DFT results

Within EAM (force field), the Pd₃Au₃Cu₂(100) surface in #71 (5.9 Å thick) is found to have a surface energy of 1.39 J/m2.